KCuTe, thin (11-20)-oriented layer, thickness: approx. 11 Å, indexing: ordered cell, substitution: Cs for outermost K | HSE06 | electron affinity: 1.6 eV
MgZn3Te4, thin (11-20)-oriented layer, ~11 Å thick, outermost Te replaced by Se | optB88-vdW | electron affinity: 3.3 eV
orthorhombic Rb2PdO2 [#71], (010) slab, 6.1 Å thick | LDA | electron affinity: 1.0 eV
BaLaCuS3 [P21/m], (010) surface, 4.1 Å film | HSE12s | electron affinity: 2.2 eV